Crystal	Space group	System	Functional	Result
chalcopyrite CuInS2	I-42d	-	r²SCAN+rVV10	shear modulus 26 GPa; elastic modulus 71 GPa
zinc tungsten oxide (Zn3WO6)	R3	-	r2SCAN	volume per atom 11 Å^3/atom
hafnium zirconium nitride (Hf2ZrN4)	Cmcm	-	r2SCAN	volume per atom 12 Å^3/atom
nickel palladium phosphide (NiPdP)	P-62m	(20-21) surface, NM calculation	r2SCAN	workfunction 4.8 eV
Zr8CN7	Fm-3m	no spin	r2SCAN	ΔE_f -1.8 eV per atom
lithium vanadium oxide (Li4V5O10)	P-1	-	r²SCAN+U	theoretical density 4.10 g cm⁻³; ΔE vs. competing phases 32 meV/atom
CoPtO2 delafossite	-	-	r2SCAN	ΔE_f -1.1 eV per atom
intermetallic Y3Ni2In3	P-62m	-	r2SCAN	theoretical density 6.87 g cm⁻³; ΔE vs. competing phases 48 meV/atom; cohesive energy 4.14 eV per atom; total density of states (TDOS) at E_F 0.64 per eV per atom
BaCoTeO6	P312	-	r²SCANh	ΔE_f -1.7 eV per atom
BaIn2O4	Pnma	-	r2SCAN	magnetic moment per atom 0.0 μB/atom
titanium aluminum nitride (Ti3AlN)	Cmcm	(131) surface	r2SCAN	surface energy σ 2.3 J/m2
Fe5Sn7	I4mm	(110) surface	r2SCAN	workfunction 4.3 eV